First-principles data

DFT (PBEsol) gives Ti at the Al site of the Σ11 (113) symmetric tilt grain boundary about [11̄0] in L1₂ Al₃Sc (segregant areal density 0.9 nm^-2) (remark: the functionals differ on the solute's moment) a magnetic moment of the Ti solute of 0.78 μB.